PBE0-D3(BJ)//ωB97X-D3(BJ) predicts that the gas-phase dissociative ionization e⁻ + PhOMe → OPh + CH3⁺ + 2 e⁻ (parent molecule: anisole) has a thermodynamic threshold (T = 0 K) of 12.63 eV.
DFT-PBEsol predicts that CoSi2 (Fm-3m) (fluorite-type structure, in uniaxial strain normal to (110), lateral lattice held) (remark: past the first instability in r2SCAN) has a tensile Cauchy stress σ at a strain of 15% of 29.2 GPa, a tensile Cauchy stress σ at a strain of 18% of 31.1 GPa, a tensile Cauchy stress σ at a strain of 21% of 32.0 GPa, a tensile Cauchy stress σ at a strain of 24% of 32.5 GPa, a tensile Cauchy stress σ at a strain of 27% of 32.4 GPa and a tensile Cauchy stress σ at a strain of 30% of 31.9 GPa.
ωB97M-V//ωB97X-D3(BJ) predicts that the gas-phase abstraction VCl4 + H → VCl3 + HCl has an Eckart tunneling correction factor for the highest transition state at 100 °C of 1.8, an Eckart tunneling correction factor for the highest transition state at 200 °C of 1.5, an Eckart tunneling correction factor for the highest transition state at 300 °C of 1.3 and an Eckart tunneling correction factor for the highest transition state at 400 °C of 1.2.
DD-PBE0 + transition-state theory with r2SCAN prefactors gives V_O in a-In-Zn-O (In:Zn = 1:5) (150-atom sample no. 4) (remark: a learned potential made the glass; not checked against measurements; the highest saddle's energy is only estimated) an activation energy of the defect diffusion coefficient, charge +2, 100–400 °C of 1.21 eV and a log10 of the frequency factor D_0 for diffusion in cm²/s, charge +2, 100–400 °C of -0.9.
r2SCAN with HSE06 band edges + a polaron self-interaction correction predicts that substitutional Ta on the Ti site in rutile TiO2 (remark: spin-orbit coupling matters here, and is left out; less sure for a partly filled d or f shell; the host's gap is unsure; this method missed its lab check) has a trap level E_t − E_v (1+/0) of 3.21 eV and a trap depth E_c − E_t (1+/0) of 0.16 eV.
DFT (r2SCAN) gives an interstitial Mo atom in m-HfO2 (net spin 0 μB at charge 0 and 1 μB at charge -1, in a metastable form at charge 0) a ΔQ in the one-dimensional configuration coordinate diagram (0/-1) of 5.55 amu^½ Å and a largest atom displacement on changing charge state, 0/-1 of 0.43 Å.
r2SCAN on HSE06 geometries predicts that a complex of substitutional N on the C site and a vacancy on the C sublattice in β-SiC (3C polytype, charge 0, spin 1/2, about Cs symmetry, nucleus: C with 4 Si at 1.87 to 1.89 Å, 1.87 Å from the atom with the most spin, mean of 2 alike) (remark: in a test radical the isotropic part was over 25% off the all-electron value) has a carbon-13 contact hyperfine coupling of 14.9 MHz and a ¹³C anisotropic hyperfine parameter b (A∥ = a + 2b) of 2.27 MHz.
transition-state theory on optB88-vdW//r2SCAN+rVV10 (no better than guessing on published processes) gives the initial uptake of tricarbonyl(2,3-dimethylbutadiene)ruthenium after the inhibitor butanal (100 Pa; a layer with a one-molecule gap in each cell wherever it stays) on clean TiN(100) versus NH2/NH-terminated amorphous Si3N4 (4.3 and 4.3 nm⁻², respectively) (precursor at 10 Pa) (remark: r2SCAN+rVV10 missed its lab check on sticking probabilities; first steps on ideal surfaces, not a film's selectivity; one patch of a glass that a learned potential made; the limits are for a further step that takes 1 s or no time; the slab has a lower form; this approach missed its lab check on selectivity; uptake on TiN(100) is rough) a lower bound of log10 of the TiN(100)-to-Si3N4 uptake-rate ratio at 150 °C of -19.2, a lower bound of log10 of the TiN(100)-to-Si3N4 uptake-rate ratio at 250 °C of -18.6, a lower bound of log10 of the TiN(100)-to-Si3N4 uptake-rate ratio at 350 °C of -18.2, an upper bound on log10(r_TiN(100)/r_Si3N4) at 150 °C of -9.6, an upper bound on log10(r_TiN(100)/r_Si3N4) at 250 °C of -8.2 and an upper bound on log10(r_TiN(100)/r_Si3N4) at 350 °C of -7.3.
transition-state theory on optB88-vdW//r2SCAN+rVV10 gives bis(ethylbenzene)molybdenum adsorbed on a full inhibitor layer of butanethiol (bound by BuSH → C4H9* + S* + ½ H2; 2.7 per nm²) on bare W(110) (1.48 nm² cell, gas at 10 Pa) (remark: not checked against measurements; a structure isn't fully relaxed; with estimated vibrations) a log10 of the equilibrium fractional coverage by the intact molecule at 250 °C, ignoring reactions of -4.3.
r2SCAN+rVV10 predicts that a freestanding Hf0.5Zr0.5O2 membrane with (101) faces and 8 cation layers, derived from the polar oIII polymorph (Pca2_1) (polar axis c, Hf and Zr in alternate planes, with 2 × (O replaced by 2 F) on each face per 37 Å² cell) (remark: not checked against measurements) has an energy of the parent bulk crystal relative to the bulk monoclinic (P21/c) phase of 38.7 meV per cation.
r2SCAN ΔSCF gives a Ga atom (neighbours O at 1.83, 1.86, 1.87 and 1.93 Å; nearest metal Zn at 2.96 Å; 3.72 Å from the defect) at an O vacancy (charge +2; the missing O was bonded to 1 In and 2 Ga; nearest metals Ga at 1.9 Å, Ga at 2.0 Å, In at 2.6 Å, In at 3.0 Å and Zn at 3.5 Å) in amorphous InGaZnO4 of low density (5.24 g/cm³) (remark: not checked against measurements; a learned potential made the glass; without the cell's charged background, about 0.2 eV higher per unit of positive charge) a Ga 2p chemical shift in binding energy, referenced to the average of all Ga sites in the defect-free film of 0.63 eV.
TASK on r2SCAN geometries predicts that P-substituted SiGe (F-43m, 0.926% P occupancy on the Si site, 2.2×10²⁰ cm⁻³) (ordered alloy, periodic array of neutral dopants, at the undoped r2SCAN lattice, no spin-orbit coupling) (remark: not checked against measurements) has a position of the L conduction-band minimum relative to E_c before doping of 0.541 eV and a change from undoped to doped in the band-edge-referenced energy of the L conduction valley of 0.028 eV.
r2SCAN+rVV10 predicts that MoO2Cl2/NH-terminated TiN(111), NH filling the next N layer (coverage 1.08 per nm², intact) (remark: an idealized termination) has a deformation energy of the substrate of 0.08 eV, an adsorbate deformation energy of 0.24 eV, an interaction energy between the deformed adsorbate and the deformed surface of -1.47 eV, a nonlocal dispersion component of E_ads of -0.30 eV, a change in zero-point energy upon adsorption of -0.01 eV and a harmonic wavenumber of the highest-frequency adsorbate mode of 936 1/cm.
transition-state theory on rev-vdW-DF2//r2SCAN+rVV10 predicts that the reaction O-H* + Ru(EtCp)2 → O-Ru(EtCp)* + EtCpH (Ru(EtCp)2 = bis(ethylcyclopentadienyl)ruthenium) at a full inhibitor layer of acetylacetone (enol) (bound by Hacac + OH* → C5H7O2* + H2O; 3.1 per nm²), less one molecule per cell, on a-Ta2O5 (4.7 OH/nm²) (1.27 nm² cell, gas at 10 Pa) (remark: not checked against measurements; a lower path may exist; one patch of a glass that a learned potential made; the slab has a lower form; with estimated vibrations) has a common logarithm of the net per-site reaction rate in s⁻¹ at 150 °C, competition from other reactions ignored of -20.5, a common logarithm of the net per-site reaction rate in s⁻¹ at 250 °C, competition from other reactions ignored of -17.1 and a common logarithm of the net per-site reaction rate in s⁻¹ at 350 °C, competition from other reactions ignored of -14.7.
hybrid DFT (HSE06) predicts that substitutional Si on the O site in trigonal YOF (remark: this charge state isn't settled) has a Si–O nearest-neighbour bond length for charge +6 of 1.62 Å, a distance of the Si atom from the lattice site, charge +6 of 2.42 Å, a Si–O nearest-neighbour bond length for charge +2 of 1.78 Å, a distance of the Si atom from the lattice site, charge +2 of 1.74 Å, a Si–Y nearest-neighbour bond length for charge -1 of 2.56 Å and a distance of the Si atom from the lattice site, charge -1 of 0.52 Å.
rev-vdW-DF2 predicts that an adsorbed layer of CO on Al-terminated Al3Ti(110) (1.4 nm² cell) (remark: the surface itself rearranges; at best metastable in rev-vdW-DF2) has an eΦ at an adsorbate coverage of 10.7 per nm² of 5.03 eV, an eΦ at an adsorbate coverage of 12.9 per nm² of 4.82 eV and an average net Bader charge on each adsorbate at 12.9 nm^-2 of -1.07 e.
ωB97M-V//r2SCAN+rVV10 with a CCSD(T) cluster correction predicts that the reaction N-H* + EtI → N-C2H5* + HI (EtI = iodoethane) on amorphous Si3N4 film surface with NH2 and NH site densities of 4.3 and 4.3 nm⁻², respectively (1.16 nm² cell) (remark: not checked against measurements; its edge-sharing tetrahedra may be unusually reactive; one patch of a glass that a learned potential made; the slab has a lower form) has an overall reaction energy, separated reactants to separated products of 0.21 eV.
r2SCAN on r2SCAN+rVV10 geometries gives a Ta atom (bonded to 5 N) of intact adsorbed Ta(NMe2)5 on bare Si(100), with buckled dimers (p(2×2)) (coverage 0.85 per nm²) (remark: partly dissociated, with a bond stretched by over 18%; at best metastable, as a reacted form is lower) an initial-state Bader charge of Ta (no core hole) of 2.46 e.
r2SCAN ΔSCF on HSE06 geometries predicts that the mean line of the regular O atoms inside the β-Ga2O3 in a stack of a-Al2O3/(-201) β-Ga2O3 heterostructure (remark: one small model of the interface; the glass has partly ordered) has a core-level O 1s binding energy (from the valence band maximum of β-Ga2O3, calibrated to one measured line) of 528.56 eV.
optB88-vdW//rev-vdW-DF2 predicts that the elementary step Ta(NH3)I2* → Ta(NH2)I2* + H* on the N-terminated (10-11) surface of ε-phase TaN (remark: the same calculation in rev-vdW-DF2 missed its lab check; the barrier may be too low, as DFT didn't follow the whole path; the barrier may be far too high, as the path may not begin at the reactant's lowest pose) has an activation energy from the adsorbed reactant of 1.17 eV.
HSE06+rVV10 on r2SCAN+rVV10 geometries gives one Cr atom on free-standing monolayer 1H-MoSe2 with a vacancy of one Mo and all its six Se neighbours (remark: not checked against measurements; the empty opening is metastable; a trap on the path costs more to leave; assumes that the spin changes freely; leaving the opening costs more) a penetration barrier through the sheet from the landing site of 0.22 eV.
rev-vdW-DF2 predicts that an antiparallel bilayer of HfS2 sliding from AbC AcB to AbC BaC stacking (under a vertical pressure of 1 GPa, sites lettered from the bottom, anions in capitals) (remark: not checked against measurements; sensitive to the choice of valence shells) has a sliding barrier ΔE of 17.25 meV per unit cell, a sliding energy barrier per unit area of 1.522 meV/Å² and a maximum interlayer shear stress of 367 MPa.
DD-r2SCAN gives a complex of a vacancy on the O sublattice and a vacancy on the O sublattice in theta-Al2O3 (in its lowest form at each charge) (remark: not checked against measurements) a V_rel (q = 0) of -3.8 Å^3, a strain derivative of the formation energy in charge state 0 under tensile biaxial strain in the (001) plane of 125 meV/% and a dE_f/dε (uniaxial stress ∥ [100], tensile ε > 0, q = 0) of -27 meV/%.
hybrid DFT (HSE06) predicts that N on O's site in amorphous In-Ga-Zn oxide (In:Ga:Zn = 2:1:1) (at an O site originally bonded to Zn at 1.91 Å, Zn at 1.95 Å, In at 2.18 Å, In at 2.28 Å) (remark: a learned potential made the glass; not checked against measurements, and a related check on crystals missed; the RPA puts such levels lower in energy; one site in one model) has a trap depth E_c − E_t (1+/1-) of 0.83 eV.
PBE0-D3(BJ)/SMD//B3LYP-D4 gives the aqueous-phase hydrolysis of the Ga-P linkage by H3O⁺ in the Ga(OH)2(H2O)-PH2 cluster representing GaP (6 further explicit waters, etchant at 1 mol/L, hydrolysis) (remark: this method missed its lab check; the metal has fewer neighbors than in many solids, so may react far more easily than its film; the metal may hold too few waters; ωB97M-V's barriers on metals are below measured ones) a ΔG‡ at 25 °C (maximum rise in G from the reactants or any prior minimum) of 59.8 kJ/mol and a log10 of the Eyring rate constant per bond (s⁻¹) at 25 °C and 1 M etchant of 2.3.
DFT-PBEsol gives B-doped wurtzite GaN with B on 8.33% of cation sites ((0001) film at -1% biaxial strain, one quasi-random Ga44B4N48 cell, single domain) (remark: not checked against measurements) an elastic tensor component C11 of 383 GPa, an elastic tensor component C12 of 148 GPa, an elastic tensor component C13 of 101 GPa, an elastic tensor component C33 of 415 GPa and an elastic tensor component C44 of 97 GPa.
transition-state theory on r2SCAN+rVV10 predicts that the reaction Si-N + H2 → Si-H + H-N of one molecule with one Si-N bond in amorphous SiBCN with 8% H (modelled as Si28B24N54C8H10) (at one 1.86 Å bond picked for a low transition state, with the attacked Si bonded to 3 N and 1 C, and the leaving N to 3 Si at angles of 107° and 119° to the bond) (remark: not checked against measurements; the glass is a bond-switching model; this glass's gap and easiest reactions may be those of defects; no tunnelling or back reaction) has a log10 of the rate constant in s⁻¹ from the pre-reaction complex at 400 °C of 4.8, a log10(r/s⁻¹) for the per-bond rate r at 400 °C and an equilibrium gas pressure of 1 bar of -0.9, a log10 of the rate constant in s⁻¹ from the pre-reaction complex at 900 °C of 7.6 and a log10(r/s⁻¹) for the per-bond rate r at 900 °C and an equilibrium gas pressure of 1 bar of 2.3.
DFT (r2SCAN) gives B at the Mo(110)/TiN(001) coincidence interface (most stable site, one solute atom per 0.84 nm², matched at 12:10 surface cells, rotated by 26.2°, TiN strained by -1.9% and -4.1%) (remark: an idealized interface, with no sites tried inside the TiN) a minimum B-Mo distance from the solute of 2.29 Å, a minimum B-Ti distance from the solute of 2.43 Å, a Bader partial charge of the B impurity atom of -1.20 e and an atomic volume of the B solute (Voronoi) of 11.0 Å^3.
hybrid DFT (HSE06) predicts that ordinary Zn–O bond in the vicinity of the interface of amorphous HfO2 on amorphous InGa3Zn2O8 (0.3 Å into the amorphous HfO2 from interface 1, total charge 0, reaction: Zn-O + H2O → Zn-OH + H-O) (remark: one path at one site in one model; an end point may not be fully relaxed; the path dips below its end; not checked against measurements) has a reverse reaction barrier of 0.67 eV and a total-energy change from initial to final state of 0.46 eV.
ωB97M-V without VV10//ωB97X-D3(BJ) predicts that gaseous WO2(NH2) (name: amidodioxotungsten) has a dipole moment of 4.86 D.
PW6B95-D3(BJ)//ωB97X-D3(BJ) gives the gas-phase oxidative addition NbCp(CO)3 + NH3 → NbH(NH2)Cp(CO)3 (remark: the same calculation in ωB97M-V missed its lab check on activation energies) a 298 K activation enthalpy for the singlet channel measured from the separated-reactant asymptote of 29.8 kJ/mol.
DFT (r2SCAN) predicts that substitutional Mo on the Sc site in ScAl3 (Pm-3m) has a defect relaxation volume (216-site supercell) of -10.8 Å^3, a minimum interatomic distance between the defect atom and Al of 2.84 Å and a Q_Bader(Mo), defect atom of -1.27 e.